DFT results

When As1 Bi1 Co3 Pd2 (space group Fd3̄m, No. 227) is calculated with DFT (PBE), the lattice constant a is 11.98 Å.
When Ge3 N8 Sn3 (space group P6̄, No. 174) is calculated with DFT (r2SCAN), the lattice constant a is 8.444 Å, the lattice constant c is 3.250 Å, the density is 5.677 g/cm³ and the mean distance to the nearest neighbour is 1.896 Å.
When I2 Mg1 (space group R3̄m, No. 166) (biaxially strained by +3% in the (0001) plane) is calculated with PBE+D3(BJ), the lattice constant a is 4.248 Å, the lattice constant c is 20.20 Å, the density is 4.391 g/cm³, the mean distance to the nearest neighbour is 2.946 Å, the shortest distance from I to its first shell of neighbours is 2.946 Å and the longest distance from I to its first shell of neighbours is 2.946 Å. Experimentally, unstrained I2 Mg1 (hexagonal, P-3m1) has a density of 4.43 g/cm³.
We ran DFT (PBEsol) on Li4Ti2SiGeO10 (space group P-4m2) (+1.2% biaxial strain in the (001) plane) and found that its lattice constant a is 6.596 Å, its lattice constant c is 4.327 Å, its density is 3.390 g/cm³, its mean distance to the nearest neighbour is 1.779 Å, its shortest distance from Li to its first shell of neighbours is 2.040 Å and its longest distance from Li to its first shell of neighbours is 2.050 Å.